NiSi2 (Fm-3m) | rSCAN | density of states within about 0.2 eV of the Fermi level 0.275 states/eV per atom | mean Fermi velocity 6.805 10⁵ m/s
orthorhombic In2Ba (#74) | r2SCAN | density of states within about 0.2 eV of the Fermi level 0.181 states/eV per atom